Simulation summary

crystal  symmetry  case  theory  calculated smallest direct gap [eV]
NaBSe2  I-42d  -  M08-HX  5.393
Hg3MgS4  R3m  +4.5% biaxial strain in the (11-20) plane  PBE0-1/3  1.832